DFT results

AlCl3 adsorbed on bare Re(0001), coverage 0.95 per nm², intact by r²SCAN+rVV10 -> d<sub>min</sub>(Cl_ads-Re_surf) 2.74 Å, d<sub>min</sub>(Al_ads-Re_surf) 2.67 Å, largest change in Al-Cl bond length on adsorption 0.105 Å